| Crystal | Space group | Case | Method | Remark | Result |
|---|---|---|---|---|---|
| Sr3CrN3 | P63/m | +2% uniaxial strain along [1-100] | GGA-PBE | - | mean transverse strain -0.316 % |
| Ti<sub>8</sub>CN<sub>3</sub> | #10 | at 9 GPa | GGA-PBEsol | - | density of states within about 0.4 eV of the Fermi level 0.517 states/eV per atom |
| InLiO | C2/m | - | SevenNet-0 (machine-learned potential) | - | lowest optical phonon at the zone centre (negative if imaginary) -176.1 cm⁻¹ |
| Sn2Pb3CGe4 | R3m | - | r²SCAN | doubtful: it includes the strain energy of another functional's geometry | formation energy 0.45 eV per atom |